First-principles data

compound  case  method  remark  E(+2/+1) − E_v, orthorhombic HfO2 [eV]
an O vacancy with 2 La in place of 2 Hf beside it near the interface of orthorhombic HfO2(100) on amorphous SiO2  0.3 Å into the orthorhombic HfO2 from interface 1  TASK  one site in one model; a metastable level in HSE06; involves a charge at which the stack's own anions bond to each other; the same calculation in HSE06 missed its lab check  0.49